| Compound | Space group | Case | Method | Calculated band gap [eV] | measured |
|---|---|---|---|---|---|
| 21R-SiC | R3m, #160 | - | DFT-LDA | 1.87 | band gap 2.86 eV (21R, exciton energy gap, at 4.2 or 6 K) |
| BaPdZnAs<sub>2</sub> | C2/m, #12 | (001) biaxial strain, ε = +2.4% | PW91 | 0.00 | - |
| Cd<sub>5</sub>HgS<sub>6</sub> | P3m1, #156 | applied [0001]–[11-20] shear of +1.12% | GLLB-SC | 1.65 | - |
| SnGeTe<sub>2</sub> | Cm, #8 | applied [001]–[010] shear of +2.4% | hybrid DFT (HSE06) | 0.34 | - |